Compound, Symmetry, System, Theory, Result
CdB2HfO6, R-3, +0.8% biaxial strain in the (0001) plane, HSE06@PBE, calculated Eg (direct) 6.231 eV
Si₂GeSn, P4̄m2, under biaxial strain of +1% in the (001) plane, MS2, calculated band-gap energy 0.64 eV